Computed values

LDA predicts that the (11-20) facet of Al2InBAs4 (R3m) (7.9 Å film) has a CBM depth below vacuum of 4.17 eV.

HSE06 gives the (001) facet of ZnO (Pnma) (5.2 Å film) a CBM depth below vacuum of 3.08 eV. In experiments on ZnO (P63mc), the electron affinity is 4.35 eV (approximate).